When the gas-phase ion-pair formation e⁻ + Mo(vtms)(CO)5 → Mo(vtms)(CO)4⁻ + CO⁺ + e⁻ (vtms: vinyltrimethylsilane) is calculated with r2SCAN-D4//ωB97X-D3(BJ) (remark: not checked against measurements), the reaction threshold energy from thermochemistry at 0 K is 13.49 eV.
We ran r²SCAN on magnesium on the silicon sublattice at the C-core 90° Shockley partial dislocation in silicon carbide [F-43m] (Burgers vector 1/6⟨112⟩, line along ⟨110⟩, glide plane (111), core structure: glide set, with the double-period reconstruction, one defect per 12.3 Å of line) (remark: not checked against measurements) and found that its Fermi level above the bulk VBM at which the defect at the core changes between charge states 0 and -1 is 0.91 eV, its Fermi level above the bulk VBM at which the defect at the core changes between charge states -1 and -2 is 1.40 eV, its charge transition level ε(+1/0) in the bulk, relative to the VBM is 0.21 eV, its charge transition level ε(0/-1) in the bulk, relative to the VBM is 0.53 eV and its charge transition level ε(-1/-2) in the bulk, relative to the VBM is 1.00 eV.
We ran rev-vdW-DF2 on Rh(100) with an adlayer of B atoms (1.16 nm² cell) and found that its average formation energy per adsorbed species at 0.9 per square nanometre, relative to BH3 and H2 in the gas phase is -2.31 eV, its average formation energy per adsorbed species at 2.6 per square nanometre, relative to BH3 and H2 in the gas phase is -2.30 eV, its average formation energy per adsorbed species at 5.2 per square nanometre, relative to BH3 and H2 in the gas phase is -2.19 eV and its average formation energy per adsorbed species at 7.7 per square nanometre, relative to BH3 and H2 in the gas phase is -2.07 eV.
When Si on Zr's site next to interstitial O in monoclinic ZrO2 [P21/c] (charge +1, spin 1/2, about C1 symmetry, nucleus: O with 1 O at 1.32 Å and 2 Zr at 2.24 to 2.55 Å, 1.32 Å from the atom with the most spin) is calculated with HSE, the local p-channel spin population (PAW-sphere projection) is 0.289 electrons.
When the Se-Ni pair (Se(Si)–Ni(i)) in silicon (charge +1, spin 1/2, about Cs symmetry, nucleus: Ni with 5 Si at 2.31 to 2.41 Å and 1 Se at 2.43 Å, part of the defect, 4.6 Å from the atom with the most spin) is calculated with DD-PBE0 on HSE06 geometries (remark: transition-metal guests' couplings missed their lab check; probably depends on the cell's size), the ⁶¹Ni isotropic hyperfine coupling constant a_iso is -162 MHz and the ⁶¹Ni anisotropic hyperfine interaction constant b (A_∥ = a + 2b) is 3.17 MHz.
We ran r2SCAN+rVV10 on the removal of one surface atom as NO(g) on initially bare ZrN(100), after replacing 1.2 N per nm² by O (0.84 nm² cell) (remark: not checked against measurements; an upper bound) and found that its removal energy of the most easily removed site found, with surface species providing any ligands is 10.41 eV.
When interstitial H defect near the a-Al2O3/β-Ga2O3 interface with (-201) orientation (0.2 Å into the β-Ga2O3 from interface 1, bonded to 1 O at charge +1, bonded to 3 Al at charge -1) is calculated with TASK (remark: one site in one model; the same calculation in HSE06 missed its lab check), the Fermi-level position of the +1/-1 charge-state crossover above the β-Ga2O3 VBM is 3.68 eV.
We ran rev-vdW-DF2 on the band of the wag of NH2 bonded to Mo (one mode per cell) at the reacting site after the step O-MoOCl3* + NH3 → O-MoOCl2(NH2)* + HCl (earlier: MoOCl4 binds at O-H and loses Cl as HCl) on hydroxylated (101) face of α-cristobalite SiO2 with 4.9 OH nm⁻² present as single silanols (1.6 nm² cell) (remark: not checked against measurements; the product may have lower forms) and found that its IR intensity per cell from the dynamic dipole normal to the surface is 0.1 km/mol.
When the aqueous cleavage of the Si-Si bond of SiH3-SiH3 (a cluster model of silicon) by HF2⁻ (1 further explicit water, etchant at 1 mol/L, associative path) is calculated with ωB97M-V/SMD//B3LYP-D4 (remark: this method missed its lab check; with so few waters the separated reactants lie too high, so the etchant seems too reactive), the electronic energy of the entrance-channel complex relative to the separated-reactant asymptote is -11.3 kJ mol⁻¹, the electronic energy of the adduct intermediate relative to the separated reactants is 12.8 kJ mol⁻¹, the TS2 electronic energy relative to separated reactants (Si-Si bond breaking, 2 H transfers) is 65.7 kJ mol⁻¹ and the electronic energy of the product complex relative to the isolated reactants is -131.1 kJ mol⁻¹.
When the reaction Ti(CH3CH(CH3)O)* → Ti* + CH3CH(CH3)O* on Si/Ti-terminated C54-TiSi2(131) (axes a < b < c) is calculated with r2SCAN+rVV10//rev-vdW-DF2 (remark: this method puts whole depositions too far uphill), the reaction energy at infinite separation of the adsorbed species is 0.67 eV.
When SiHCH3(ads) → CH3(ads) + SiH(ads) on Mo/Si-terminated t-MoSi2(110) is calculated with optB88-vdW//rev-vdW-DF2 (remark: the same calculation in rev-vdW-DF2 missed its lab check), the energy barrier for the surface reaction from the adsorbed initial state is 1.00 eV.
When SiH3Cl* on Mo3Si(110) (Si-terminated) with 17.7 F per nm² pre-adsorbed (1.35 nm² cell) is calculated with RPBE//rev-vdW-DF2 (remark: the same calculation in rev-vdW-DF2 missed its lab check on clean surfaces; the surface itself rearranges; it binds differently on the clean surface), the adsorption energy relative to that on the clean surface (positive = destabilized) is 1.01 eV.
We ran rev-vdW-DF2 on CH2 adsorbed on Ni-terminated δ-Ni2Si(100) (axes b < a < c) precovered with 7.6 CH3 per nm² (1.05 nm² cell) (remark: the search may have missed a lower arrangement of the layer) and found that its nearest surface Si distance from adsorbate C is 1.96 Å, its nearest surface Ni distance from adsorbate C is 2.02 Å and its d(C–H) in the adsorbate is 1.10 Å.
When N on O's site next to a vacancy of Y in cubic Y2O3 [Ia-3] (charge 0, spin 1, on the Y site with 6 O at a mean 2.28 Å, about C1 symmetry) is calculated with DD-PBE0 on HSE06 geometries, the N↑ − N↓ summed over all N atoms is 1.35 electrons, the N↑ − N↓ summed over all O atoms is 0.60 electrons and the N↑ − N↓ summed over all Y atoms is 0.06 electrons.
We ran r2SCAN+rVV10 on a bilayer of PtSSe (Se-Pt-S from the bottom) on H-MoTe2 in AbA BcA stacking (sites lettered from the bottom, anions in capitals, strained to a common lattice) (remark: not checked against measurements) and found that its absolute K-point VBM position (referenced to the vacuum above) is -6.053 eV, its contribution of layer 1 from the bottom to the valence band maximum is 100 %, its contribution of layer 2 from the bottom to the valence band maximum is 0.00 %, its CBM energy at the K point referenced to the top-surface vacuum level is -4.950 eV, its fraction of the CBM probability density in layer 1 from the bottom is 100 % and its fraction of the CBM probability density in layer 2 from the bottom is 0.00 %.
When a C atom (bonded to 3 H and N; C-N 1.45 Å; one of 8 alike) of intact adsorbed Ta(NMe2)5 on clean α-Al2O3(0001) slab (coverage 0.73 per nm²) is calculated with r2SCAN on r2SCAN+rVV10 geometries (remark: partly dissociated, with a bond stretched by over 18%; at best metastable, as a reacted form is lower), the ground-state QTAIM charge of C is 0.31 e, the q_Bader(C) with the core hole (hole charge included) is -0.80 e, the number of electrons gained by the adsorbate on core-hole formation from Bader analysis, which overestimates the charge transfer is 0.10 and the CLS_max − CLS_min for C 1s over like atoms (initial state) is 0.42 eV.
When the Li-O pair (LiGa–ON) in gallium nitride (charge +1, spin 1, about C1 symmetry, nucleus: Ga with 4 N at 1.93 to 1.95 Å, 1.95 Å from the atom with the most spin, the highest in isotropic coupling's size of 3 such) is calculated with HSE (remark: the isotropic part lacks core polarization), the smallest-magnitude principal value of the ⁶⁹Ga hyperfine tensor is -52.9 MHz, the intermediate-magnitude principal value of the ⁶⁹Ga hyperfine tensor is -56.8 MHz and the gallium-69 hyperfine parameter along the principal axis of strongest coupling is -57.8 MHz.
When the reaction Si3H8* → SiH3SiH2SiH2* + H* on Co/Si-terminated CoSi(100) precovered with 13.7 Si per nm² (1.17 nm² cell) is calculated with harmonic transition-state theory on RPBE//rev-vdW-DF2 (remark: the reactant is unbound in this method, so this means little), the log₁₀ of the forward rate constant k_f (s⁻¹) at 200 °C is 3.3, the log₁₀ of the forward rate constant k_f (s⁻¹) at 300 °C is 4.7 and the log₁₀ of the forward rate constant k_f (s⁻¹) at 400 °C is 5.8.
When the etch step H(g) → H (on the site's own Ge), with the surface's Ge-Si and Ge-Cl parted, and Si-Cl formed (the first reaction of H• near the Ge-Si back bond of (*Si)GeCl3; once the site has reacted with 2 Cl2) on Si0.5Ge0.5(100)-(2×1), with one Cl on each dimer atom (at a site where one Ge atom starts bonded to Cl at 2.17, Cl at 2.17, Cl at 2.17, Si at 2.52 Å, 1.22 nm² cell) is calculated with RPBE//r2SCAN+rVV10 (remark: r2SCAN+rVV10 missed its lab check on barriers; another bond may react more easily; includes the strain of a crowded layer; one random arrangement of the alloy; semilocal DFT tends to lower or remove radicals' barriers; the path was followed in a higher electronic state), the activation barrier relative to the adsorbed state is 0.34 eV, the transition-state energy relative to the separated reactants is 0.43 eV, the reverse barrier is 2.13 eV and the overall barrier (largest rise from any state to a later one) is 0.43 eV.
We ran PBEsol on rescaled r2SCAN geometries on N trapped at a vacancy of Ta in Ta2C [P-3m1] (remark: not checked against measurements) and found that its log10 of the vacancy concentration per host atom required to trap 50% of the N at 100 °C is -16.4, its log10 of the vacancy concentration per host atom required to trap 50% of the N at 400 °C is -9.5 and its log10 of the vacancy concentration per host atom required to trap 50% of the N at 800 °C is -6.3.
When the band of the symmetric C-H stretch of CH2 bonded to C and Zn (one mode per cell) at the reacting site after the step ZnEt2 → ZnEt* + Et* on pristine Ru(0001) slab (1.0 nm² cell) is calculated with GGA-PBEsol (remark: the product may have lower forms), the avg. bond length (stretching bonds) is 1.105 Å.
When an Al vacancy near the interface of Al2O3 on Al0.25Ga0.75N(0001) (6.0 Å into the Al0.25Ga0.75N from interface 1, the Ga face, (0001), of Al0.25Ga0.75N against Al2O3, at a site bonded to 4 N) is calculated with r²SCAN (remark: one site in one model; a metastable level in HSE06; a broken-symmetry spin state; the same calculation in HSE06 missed its lab check), the (+1/0) charge transition level above the VBM of Al0.25Ga0.75N is 0.23 eV.
We ran rev-vdW-DF2 on the band of the rock of PH2 bonded to Ge (one mode per cell) at the reacting site after the step PH3(g) → PH2* + H* (at the two atoms of one dimer (bare Ge and bare Ge)) on clean Ge(001)-2×1 (2.6 nm² cell) (remark: the product may have lower forms) and found that its vibrational frequency in the harmonic approximation is 645 cm^-1.
When polar orthorhombic (Pca21) HfO2 with La on 12.5% of the cation sites, Si on 6.25% of the cation sites and compensating vacancies on 3.12% of the O sites (stress-free, one quasi-random Hf26La4Si2O62 cell, single domain, axis 1 the long one and 3 along the polarization as counted from fluorite) is calculated with HSE (remark: not checked against measurements), the piezoelectric modulus d33 is -1.7 pm/V, the piezoelectric modulus d31 is -3.5 pm/V, the piezoelectric modulus d32 is 0.7 pm/V, the piezoelectric modulus d15 is 10.7 pm/V, the piezoelectric modulus d24 is 30.4 pm/V and the effective d33,f of a film clamped by its substrate, along c is -2.35 pm/V.